corundum (aluminum oxide), Vac_{O}–Vac_{O}, charge -1, spin 1/2, about Ci symmetry, nucleus: O with 4 Al at 1.85 to 2.01 Å, 3.2 Å from the atom with the most spin, mean of 2 alike by HSE06 => ¹⁷O HFC principal value A_ii (lowest in magnitude) -27.4 MHz, oxygen-17 hyperfine interaction tensor eigenvalue with the middle absolute value -27.4 MHz, principal component of A(¹⁷O) with the largest absolute value -37.3 MHz, core correction A_1c to the ¹⁷O Fermi-contact hyperfine coupling 2.11 MHz
α-quartz silicon dioxide (space group P3₂21), P_{O}, charge 0, spin 1/2, about C1 symmetry, nucleus: O with 2 Si at 1.61 Å, 3.13 Å from the atom with the most spin by HSE06 => ¹⁷O HFC principal value A_ii (lowest in magnitude) -0.50 MHz, oxygen-17 hyperfine interaction tensor eigenvalue with the middle absolute value -0.53 MHz, principal component of A(¹⁷O) with the largest absolute value -11.2 MHz, core correction A_1c to the ¹⁷O Fermi-contact hyperfine coupling 2.74 MHz
monoclinic HfO2 (space group P21/c), Ni on Hf's site, charge -1, spin 1/2, about C1 symmetry, nucleus: O with 1 Ni at 1.86 Å and 2 Hf at 2.05 to 2.06 Å, 1.86 Å from the atom with the most spin by HSE06 (remark: the ground state is unsure) => ¹⁷O HFC principal value A_ii (lowest in magnitude) 7.93 MHz, oxygen-17 hyperfine interaction tensor eigenvalue with the middle absolute value -15.2 MHz, principal component of A(¹⁷O) with the largest absolute value -15.5 MHz, core correction A_1c to the ¹⁷O Fermi-contact hyperfine coupling -8.21 MHz
wurtzite zinc(II) oxide, Vac_{Zn}–F_{O}, charge +1, spin 1, about Cs symmetry, nucleus: O with 3 Zn at 2.00 to 2.02 Å, with the most spin, mean of 2 alike by HSE06 => ¹⁷O HFC principal value A_ii (lowest in magnitude) 35.6 MHz, oxygen-17 hyperfine interaction tensor eigenvalue with the middle absolute value 35.8 MHz, principal component of A(¹⁷O) with the largest absolute value -152 MHz, core correction A_1c to the ¹⁷O Fermi-contact hyperfine coupling 53.9 MHz